DFT results

[r2SCAN] ScWMo in Imma, No. 74: unscreened plasma energy of the conduction electrons = 5.45 eV, lowest unscreened intraband plasma energy over electric-field directions = 5.34 eV, energy of the lowest-lying plasmon = 10.36 eV, solar absorptance at zero transmittance = 34 %, T_lum (film thickness 10 nm) = 13 %, bandwidth of hyperbolic dispersion = 0.00 eV
[r2SCAN] Sr₂TiRuO₆ in P4/mmm, No. 123: unscreened plasma energy of the conduction electrons = 2.41 eV, lowest unscreened intraband plasma energy over electric-field directions = 0.56 eV, energy of the lowest-lying plasmon = 1.22 eV, width of the transparency window above the plasmon = 1.20 eV, solar absorptance at zero transmittance = 72 %, T_lum (film thickness 10 nm) = 70 %
[r2SCAN] LiRuO2 in Pnnm: unscreened plasma energy of the conduction electrons = 3.73 eV, lowest unscreened intraband plasma energy over electric-field directions = 2.27 eV, energy of the lowest-lying plasmon = 9.93 eV, solar absorptance at zero transmittance = 52 %, T_lum (film thickness 10 nm) = 41 %, bandwidth of hyperbolic dispersion = 0.85 eV
[r2SCAN+rVV10] InTi₃Se₆ in R-3, No. 148: unscreened plasma energy of the conduction electrons = 2.18 eV, lowest unscreened intraband plasma energy over electric-field directions = 0.81 eV, energy of the lowest-lying plasmon = 6.79 eV, solar absorptance at zero transmittance = 63 %, T_lum (film thickness 10 nm) = 58 %, bandwidth of hyperbolic dispersion = 0.10 eV
[r2SCAN] BaAu3As in I4mm: unscreened plasma energy of the conduction electrons = 3.62 eV, lowest unscreened intraband plasma energy over electric-field directions = 3.06 eV, energy of the lowest-lying plasmon = 12.02 eV, solar absorptance at zero transmittance = 48 %, T_lum (film thickness 10 nm) = 25 %, bandwidth of hyperbolic dispersion = 0.09 eV
[r2SCAN] Rh₃PtSi₂ in Pmc2₁, No. 26: unscreened plasma energy of the conduction electrons = 3.18 eV, lowest unscreened intraband plasma energy over electric-field directions = 2.56 eV, energy of the lowest-lying plasmon = 23.16 eV, solar absorptance at zero transmittance = 42 %, T_lum (film thickness 10 nm) = 24 %, bandwidth of hyperbolic dispersion = 0.00 eV
[r2SCAN] Y3In2Al4 in C2/m: unscreened plasma energy of the conduction electrons = 3.78 eV, lowest unscreened intraband plasma energy over electric-field directions = 3.47 eV, energy of the lowest-lying plasmon = 13.83 eV, solar absorptance at zero transmittance = 44 %, T_lum (film thickness 10 nm) = 20 %, bandwidth of hyperbolic dispersion = 0.00 eV
[r2SCAN] ordered Mg₀.₂Zn₀.₈Rh in P4/mmm, No. 123: unscreened plasma energy of the conduction electrons = 6.75 eV, lowest unscreened intraband plasma energy over electric-field directions = 6.03 eV, energy of the lowest-lying plasmon = 15.91 eV, localised surface plasmon Q factor (−ε1/ε2) for 633 nm light = 0.17, solar absorptance at zero transmittance = 34 %, T_lum (film thickness 10 nm) = 34 %